## Sc8IrGa3 (P63mc)
r²SCAN results
imaginary dielectric function ε2 (interband only) at 3 eV: 13
imaginary dielectric function ε2 (interband only) at 5 eV: 7.2

## Ga2Mg2Pt3 (R-3m, no. 166)
r²SCAN results
imaginary dielectric function ε2 (interband only) at 0.5 eV: 26
imaginary dielectric function ε2 (interband only) at 0.75 eV: 20
imaginary dielectric function ε2 (interband only) at 1 eV: 15
imaginary dielectric function ε2 (interband only) at 1.25 eV: 16
imaginary dielectric function ε2 (interband only) at 1.5 eV: 34
imaginary dielectric function ε2 (interband only) at 2 eV: 22

## AuGaLa6 (I4/mmm, no. 139)
r²SCAN results
imaginary dielectric function ε2 (interband only) at 0.5 eV: 75
imaginary dielectric function ε2 (interband only) at 0.75 eV: 72
imaginary dielectric function ε2 (interband only) at 1 eV: 56
imaginary dielectric function ε2 (interband only) at 1.25 eV: 51
imaginary dielectric function ε2 (interband only) at 1.5 eV: 40
imaginary dielectric function ε2 (interband only) at 2 eV: 25

## Al20CaTi2 (Fd-3m, no. 227)
r²SCAN results
imaginary dielectric function ε2 (interband only) at 0.5 eV: 117
imaginary dielectric function ε2 (interband only) at 0.75 eV: 121
imaginary dielectric function ε2 (interband only) at 1 eV: 107
imaginary dielectric function ε2 (interband only) at 1.25 eV: 73
imaginary dielectric function ε2 (interband only) at 1.5 eV: 47
imaginary dielectric function ε2 (interband only) at 2 eV: 32

## BiGe2Te4 (Cmcm, no. 63)
r2SCAN+rVV10 results
imaginary dielectric function ε2 (interband only) at 3 eV: 15
imaginary dielectric function ε2 (interband only) at 5 eV: 4.7

## La2Sn3Zn2 (Cmcm, no. 63)
r²SCAN results
imaginary dielectric function ε2 (interband only) at 0.5 eV: 66
imaginary dielectric function ε2 (interband only) at 0.75 eV: 51
imaginary dielectric function ε2 (interband only) at 1 eV: 38
imaginary dielectric function ε2 (interband only) at 1.25 eV: 28
imaginary dielectric function ε2 (interband only) at 1.5 eV: 24
imaginary dielectric function ε2 (interband only) at 2 eV: 25

## Al8LaPd2 (C2/m, no. 12)
r²SCAN results
imaginary dielectric function ε2 (interband only) at 0.5 eV: 70
imaginary dielectric function ε2 (interband only) at 0.75 eV: 54
imaginary dielectric function ε2 (interband only) at 1 eV: 41
imaginary dielectric function ε2 (interband only) at 1.25 eV: 37
imaginary dielectric function ε2 (interband only) at 1.5 eV: 31
imaginary dielectric function ε2 (interband only) at 2 eV: 25

## BCo2RhSc (P4/mmm, no. 123)
r²SCAN results
imaginary dielectric function ε2 (interband only) at 0.5 eV: 27
imaginary dielectric function ε2 (interband only) at 0.75 eV: 31
imaginary dielectric function ε2 (interband only) at 1 eV: 26
imaginary dielectric function ε2 (interband only) at 1.25 eV: 27
imaginary dielectric function ε2 (interband only) at 1.5 eV: 30
imaginary dielectric function ε2 (interband only) at 2 eV: 24

## In4LaRu (Cmcm, no. 63)
r²SCAN results
imaginary dielectric function ε2 (interband only) at 3 eV: 13
imaginary dielectric function ε2 (interband only) at 5 eV: 7.9

## Hf3Mn2Ga (P4/mmm)
r²SCAN results
imaginary dielectric function ε2 (interband only) at 3 eV: 25
imaginary dielectric function ε2 (interband only) at 5 eV: 11

## C2SZr4 (R-3m, no. 166)
r²SCAN results
imaginary dielectric function ε2 (interband only) at 3 eV: 11
imaginary dielectric function ε2 (interband only) at 5 eV: 9.5

## Pd3Ag4Au2 (C2/m)
r²SCAN results
imaginary dielectric function ε2 (interband only) at 3 eV: 9.5
imaginary dielectric function ε2 (interband only) at 5 eV: 4.4

## OSe2SnY (P4/nmm, no. 129)
r2SCAN+rVV10 results
imaginary dielectric function ε2 (interband only) at 0.5 eV: 0.00
imaginary dielectric function ε2 (interband only) at 0.75 eV: 0.08
imaginary dielectric function ε2 (interband only) at 1 eV: 0.17
imaginary dielectric function ε2 (interband only) at 1.25 eV: 0.34
imaginary dielectric function ε2 (interband only) at 1.5 eV: 1.2
imaginary dielectric function ε2 (interband only) at 2 eV: 1.7

## CaSn9Y2 (P4/mmm, no. 123)
r²SCAN results
imaginary dielectric function ε2 (interband only) at 0.5 eV: 83
imaginary dielectric function ε2 (interband only) at 0.75 eV: 70
imaginary dielectric function ε2 (interband only) at 1 eV: 71
imaginary dielectric function ε2 (interband only) at 1.25 eV: 48
imaginary dielectric function ε2 (interband only) at 1.5 eV: 38
imaginary dielectric function ε2 (interband only) at 2 eV: 23

## Hf2IrRh (Pmmn, no. 59)
r²SCAN results
imaginary dielectric function ε2 (interband only) at 3 eV: 11
imaginary dielectric function ε2 (interband only) at 5 eV: 13

## Rh3SiSr2 (R-3m, no. 166)
r²SCAN results
imaginary dielectric function ε2 (interband only) at 0.5 eV: 26
imaginary dielectric function ε2 (interband only) at 0.75 eV: 35
imaginary dielectric function ε2 (interband only) at 1 eV: 30
imaginary dielectric function ε2 (interband only) at 1.25 eV: 27
imaginary dielectric function ε2 (interband only) at 1.5 eV: 26
imaginary dielectric function ε2 (interband only) at 2 eV: 21

## TeZr3 (P21/m, no. 11)
r²SCAN results
imaginary dielectric function ε2 (interband only) at 3 eV: 14
imaginary dielectric function ε2 (interband only) at 5 eV: 9.3

## As4Au3Ba2Mg (P-4m2, no. 115)
r²SCAN results
imaginary dielectric function ε2 (interband only) at 0.5 eV: 17
imaginary dielectric function ε2 (interband only) at 0.75 eV: 10
imaginary dielectric function ε2 (interband only) at 1 eV: 7.4
imaginary dielectric function ε2 (interband only) at 1.25 eV: 7.7
imaginary dielectric function ε2 (interband only) at 1.5 eV: 9.6
imaginary dielectric function ε2 (interband only) at 2 eV: 11

## CaPdPtIn2 (P4/nmm)
r²SCAN results
imaginary dielectric function ε2 (interband only) at 3 eV: 6.4
imaginary dielectric function ε2 (interband only) at 5 eV: 5.0

## MoRh3Ti4 (I4/mmm, no. 139)
r²SCAN results
imaginary dielectric function ε2 (interband only) at 0.5 eV: 62
imaginary dielectric function ε2 (interband only) at 0.75 eV: 36
imaginary dielectric function ε2 (interband only) at 1 eV: 34
imaginary dielectric function ε2 (interband only) at 1.25 eV: 36
imaginary dielectric function ε2 (interband only) at 1.5 eV: 32
imaginary dielectric function ε2 (interband only) at 2 eV: 32

## BaBiSb (P21/m)
r2SCAN+rVV10 results
imaginary dielectric function ε2 (interband only) at 0.5 eV: 13
imaginary dielectric function ε2 (interband only) at 0.75 eV: 13
imaginary dielectric function ε2 (interband only) at 1 eV: 16
imaginary dielectric function ε2 (interband only) at 1.25 eV: 21
imaginary dielectric function ε2 (interband only) at 1.5 eV: 18
imaginary dielectric function ε2 (interband only) at 2 eV: 18

## Pd3Y4Zn (Pmm2, no. 25)
r²SCAN results
imaginary dielectric function ε2 (interband only) at 0.5 eV: 85
imaginary dielectric function ε2 (interband only) at 0.75 eV: 55
imaginary dielectric function ε2 (interband only) at 1 eV: 38
imaginary dielectric function ε2 (interband only) at 1.25 eV: 30
imaginary dielectric function ε2 (interband only) at 1.5 eV: 19
imaginary dielectric function ε2 (interband only) at 2 eV: 14

## Ca3Pd7Zn2 (R-3m, no. 166)
r²SCAN results
imaginary dielectric function ε2 (interband only) at 3 eV: 9.5
imaginary dielectric function ε2 (interband only) at 5 eV: 4.7

## SmRhSn (P-62m)
r²SCAN results
imaginary dielectric function ε2 (interband only) at 0.5 eV: 38
imaginary dielectric function ε2 (interband only) at 0.75 eV: 16
imaginary dielectric function ε2 (interband only) at 1 eV: 18
imaginary dielectric function ε2 (interband only) at 1.25 eV: 16
imaginary dielectric function ε2 (interband only) at 1.5 eV: 21
imaginary dielectric function ε2 (interband only) at 2 eV: 20